Hg2ZnTe3 (Cc)
functional: HSE06
computed electronic band gap: 0.66 eV

MgIn2SnN4 (#121)
functional: r2SCAN
G: 59 GPa
elastic modulus: 156 GPa

Tl2MoCl6 (#139)
functional: r2SCAN
maximum local magnetic moment: 1.33 Bohr magnetons
μ_0M_s: 0.00 T
E(lowest non-FM order) − E(FM): -7 meV per magnetic atom

scheelite SrWO4 (I41/a)
functional: HSE06
computed electronic band gap: 6.18 eV

K4Sr(CN2)3 (#229)
functional: HSE06
computed electronic band gap: 4.79 eV

tristrontium silicate (Sr3SiO5) (#140)
functional: r2SCAN
bulk modulus B_0: 95 GPa

(311)-oriented Ti2MnRh surface (#225), no spin
functional: r2SCAN
γ_surf: 3.04 J/m²

Ca2NdNbO6 (#4)
functional: HSE06 under pressure (with r²SCAN's cells and pressures)
remark: 4f levels left out
volume deformation potential a_V of the smallest direct HSE06 gap: -2.14 eV

CaAgF3 (#161)
functional: r2SCAN
crystal density: 4.39 g/cm³
energy relative to the most stable decomposition products: 75 meV atom⁻¹
crystal binding energy relative to isolated atoms: 4.45 eV per atom

(0001)-oriented Sb2Te2S surface (#166)
functional: r²SCAN+rVV10
γ_surf: 0.16 J/m²

HgCdTe2 (#160)
functional: r²SCAN+rVV10
bulk modulus B_0: 43 GPa

Co2WAl (Fm-3m)
functional: r2SCAN
G: 119 GPa
elastic modulus: 304 GPa

H5IO6 (P21/c)
functional: diffusion Monte Carlo on cohesion (with LDA's fixed nodes, against r²SCAN+rVV10)
diffusion Monte Carlo correction to the cohesive energy: -0.18 eV per atom

FeCo3Ni3 (#176)
functional: r2SCAN
formation enthalpy: -0.05 eV per atom

(101)-oriented LaAg2Bi2 surface (#63)
functional: r²SCAN+rVV10
electron work function: 3.79 eV

(010)-oriented P4Se5 surface (#33)
functional: r²SCAN+D4
remark: perhaps lowered by a distortion
γ_surf: 0.09 J/m²

Ag2Ga2Se3S (#5)
functional: HSE06, with r²SCAN's spin-orbit correction
computed cell absorber E_g: 1.56 eV

Au2Bi3 (P63/mmc)
functional: r2SCAN
formation enthalpy: 0.02 eV per atom

Mn2Ti3O8 (#12)
functional: HSE06
maximum local magnetic moment: 4.23 Bohr magnetons
μ_0M_s: 0.00 T
E(lowest non-FM order) − E(FM): -3 meV per magnetic atom

Sc2Mo (#129)
functional: PBEsol
formation enthalpy: 0.02 eV per atom

bridgmanite (magnesium metasilicate)
functional: r2SCAN
formation enthalpy: -2.87 eV per atom
lab value: formation enthalpy = -1457 kJ/mol (Mg-perovskite, 298 K)

Ag2CuTaTe4 (#111)
functional: r²SCAN+rVV10
crystal density: 6.78 g/cm³
energy relative to the most stable decomposition products: -4 meV atom⁻¹
crystal binding energy relative to isolated atoms: 3.85 eV per atom

barium zincate (BaZnO2) (#152)
functional: HSE06
computed smallest direct band-gap energy E_g,dir: 3.96 eV
bandgap calculated with spin–orbit coupling (SOC): 3.94 eV

potassium plumbite (K2PbO2) (#2)
functional: DD-r²SCANH with spin-orbit coupling
computed electronic band gap: 3.78 eV

Ca2AuSi2 (Immm), (121) surface
functional: r2SCAN
γ_surf: 0.74 J/m²

Cd2MnI6 (#162)
functional: r²SCAN+U+rVV10
bulk modulus B_0: 19 GPa

Rb2K4Zn2O5 (#136)
functional: r²SCAN+rVV10
magnetic moment per atom: 0.00 μ_B/atom

SbSe2 (#12)
functional: diffusion Monte Carlo on cohesion (with LDA's fixed nodes)
DMC cohesive energy: 2.79 eV per atom

Mg5TeSe4 (#119)
functional: r²SCAN+rVV10
G: 16 GPa
elastic modulus: 43 GPa

Na3Zn2O4 (Pnnm)
functional: r2SCAN
remark: the magnetic order is undecided
maximum local magnetic moment: 0.29 Bohr magnetons
μ_0M_s: 0.10 T
magnitude of the spin polarisation of the Fermi-level density of states: 80 %
E(lowest non-FM order) − E(FM): 2 meV per magnetic atom

CaCo2B2 (#139), double counting: fixed, bands: r2scan, kelvin: 600
functional: r²SCAN+DMFT at 600 K with a fixed double counting
spectral weight on magnetic ions normalised to the total at the poorer edge of the DMFT energy gap, assigned 0 if there is no gap or a broad band sets it: 0.00 %

Ra8Bi4O17 (#8)
functional: r2SCAN
magnetic moment per atom: 0.00 μ_B/atom